DFT results

| formula | symmetry | system | functional | remark | result |
|---|---|---|---|---|---|
| loss of F⁻ from LaOF on gas-phase electron attachment to leave neutral LaO | - | - | CCSD(T)//ωB97X-D3(BJ) | not checked against measurements | 0 K thermochemical limit for the reaction 2.69 eV |
| hafnium dioxide (HfO₂) | P2₁/c | baddeleyite form, lattice parameters a < b < c, monoclinic angle β = 100°, under (011)[1̄00] shear stress only | HSE06 on r2SCAN geometries | the same calculation in r2SCAN missed its lab check; the functionals may not fail in the same way | estimated ideal shear strength (ISS) at the peak strain from r2SCAN 16.8 GPa |
| reaction Ru(MeCp)2(g) + 5 H2(g) → Ru(s) + 6 C2H4(g) | - | - | r2SCAN+rVV10//rev-vdW-DF2 | this method missed its lab check, putting depositions too far uphill | reaction energy (electronic) 1.26 eV; ΔrG at 200 °C, pi = 1 bar for every gas 0.86 eV; ΔrG at 300 °C, pi = 1 bar for every gas 0.66 eV; ΔrG at 400 °C, pi = 1 bar for every gas 0.47 eV |
| a-InGaO (In:Ga = 3:1) | - | In atom (bonded to 6 O; to 5 O without the defect; 3.68 Å from the defect) at interstitial H (charge -1; as H on metal; nearest metals In at 1.8 Å, In at 1.9 Å, Ga at 2.8 Å, Ga at 3.2 Å and In at 3.5 Å) | LAK on r2SCAN geometries | such values missed their lab check, which had only other elements; a learned potential made the glass; usually not the lowest form at this charge | ¹¹⁵In nuclear quadrupole coupling constant (C_Q) 246 MHz |
| low-density non-crystalline InGaZnO₄ (mass density 5.53 g/cm³) | - | O atom (bonded to 2 In and 1 Zn; 1.98 Å from the defect) at an O vacancy holding two H (charge +2; as one H on metal and a hydroxyl; the missing O was bonded to 4 In; nearest metals In at 2.3 Å, In at 2.3 Å, In at 2.3 Å, In at 2.6 Å and Ga at 3.6 Å) | LAK on r2SCAN geometries | such values missed their lab check; a learned potential made the glass | ¹⁷O quadrupolar coupling constant C_Q -4.96 MHz |
| gas-phase reaction ScCl3(CO) → ScCl3 + CO | - | - | ωB97M(2)//PBE0-D3(BJ) | not checked against measurements | bond dissociation enthalpy, ΔH_298 67.9 kJ/mol |
| 180° domain boundary on (112̄0) in wurtzite SiC | - | armchair IDB | HSE06 on r2SCAN+rVV10 geometries | not checked against measurements | domain wall formation energy (DWE) 553.5 mJ/m²; activation energy per unit area for moving the entire domain wall one step 595.9 mJ/m² |
| attack of H₂SO₄(aq) that breaks the Si–N bond of Si(OH)₃-NHSiH₃ (a cluster representing silicon nitride) | - | 3 more waters included explicitly, 1 mol dm⁻³ etchant with its components already associated, proceeds associatively | r2SCAN-D4/SMD//B3LYP-D4 | this method missed its lab check | free energy of the pre-reaction complex with respect to the isolated reactants at 25 °C 3.4 kJ/mol; ΔG‡(TS1) vs. separated reactants (Si–O formation, 25 °C) 25.9 kJ/mol; ΔGIM relative to the sum of the isolated reactants (adduct intermediate, T = 25 °C) -1.3 kJ/mol; Gibbs free energy change ΔG on going from the separated reactants to the second TS (Si–N scission) at 25 °C 18.3 kJ/mol; relative free energy of the product complex (PC) at 25 °C, with the sum of the isolated reactants set to zero -43.9 kJ/mol |
| c-indium sesquioxide | - | As_O defect, net charge +1, off-centre As in the optimised geometry | DFT (r2SCAN) | - | d(As–In) for the 4th closest In atom among the neighbours of As and of its initial site 3.25 Å; stretching constant k(As–In) for the 4th nearest In among atoms neighboring As or its starting site 0.8 eV/Å² |
| Si_Al at the 180° (213̄0) domain wall in wurtzite AlN | - | IDB*-type boundary kinked every 2½ cells, advancing by displacement of its kinks, defect in the +1 charge state, 123 Å² of wall per defect | r2SCAN+rVV10 | not checked against measurements; uncorrected for its images' field, which can attract the wall | energy barrier for the domain wall to step through the defect in the easier direction 1.705 eV; activation energy for the domain wall to step through the defect (harder direction) 1.706 eV; overall energy barrier for the domain wall to pass the defect, easier direction 1.706 eV; overall DW propagation barrier across the defect site (harder direction) 1.771 eV |
| isolated neutral P–Hg diatomic system | - | lowest-energy state found, separate α and β spatial orbitals | scalar-relativistic r2SCAN | - | N↑ − N↓ at 1.2 Å separation 1; N↑ − N↓ at 1.3 Å separation 1; N↑ − N↓ at 1.4 Å separation 1; N↑ − N↓ at 1.5 Å separation 1; N↑ − N↓ at 1.6 Å separation 1; N↑ − N↓ at 1.8 Å separation 1 |
| bare Cu(111) | - | tetrakis(dimethylamido)hafnium adsorbed on a full inhibitor layer of pyrrole (bound by pyrrole → C4H4N* + ½ H2; 4.0 per nm²), 1.48 nm² cell, gas at 10 Pa | transition-state theory on r2SCAN+rVV10 | not checked against measurements; with estimated vibrations | log10 of the equilibrium fractional coverage by the intact molecule at 250 °C, ignoring reactions -8.1 |
| single adsorbed I atom on Si-terminated PtSi(011), cell axes ordered b < a < c | - | - | detailed balance with unit sticking on rev-vdW-DF2 | this method missed its lab check on binding energies | log₁₀ of the desorption rate coefficient in s⁻¹ at 200 °C -14.6; log₁₀ of the desorption rate coefficient in s⁻¹ at 300 °C -9.6; log₁₀ of the desorption rate coefficient in s⁻¹ at 400 °C -6.1 |
| 2H-WSe2 | P63/mmc | interstitial N | hybrid DFT (HSE06) | a lower state may be missing; a charge may not be stable; this method missed its lab check | most positive stable charge state 1 e |
| polar orthorhombic (Pca21) HfO2 with Pb on 6.25% of the cation sites and compensating vacancies on 3.12% of the O sites | - | stress-free, one quasi-random Hf30Pb2O62 cell | r2SCAN+rVV10 | - | Pb effective coordination number 5.5; mean bond length at Pb sites 2.416 Å; Hf effective coordination number 6.6; mean bond length at Hf sites 2.125 Å; O effective coordination number 3.3; mean bond length at O sites 2.128 Å |
| tetragonal (P42/nmc) ZrO2 with La on 6.25% of the cation sites and Ta on 6.25% of the cation sites | - | clamped to the polar phase's (001) plane at -2% biaxial strain, in its own lowest orientation, one quasi-random Zr28La2Ta2O64 cell | DFT (r2SCAN) | not checked against measurements | theoretical bandgap (counting any defect levels) 4.30 eV |